DFT results

Formula	Space group	System	Method	C–F distance in the lowest-energy configuration found [Å]
Mo (molybdenum)	Im-3m	interstitial carbon paired with off-centre substitutional fluorine on the molybdenum site, 108-site supercell	r²SCAN	2.51